DFT results

formula & space group & theory & result \\
\hline
SrMg₂Si₂ & No. 139 & r2SCAN meta-GGA & formation energy -0.4 eV per atom \\
RaBrF & No. 129 & r²SCAN+rVV10 & electrons per atom (filled shells, Br 4p) 5.8; band centre from the valence band top (filled shells, Br 4p) -0.63 eV; electrons per atom (filled shells, F 2p) 5.8; band centre from the valence band top (filled shells, F 2p) -2.51 eV \\
Ca₂CoZrO₆ & No. 14 & HSE06 hybrid DFT & calculated band gap 2.8 eV \\
BaSr₂In₂O₆ & No. 107 & r2SCAN meta-GGA & distance to the next valence band 0.11 eV \\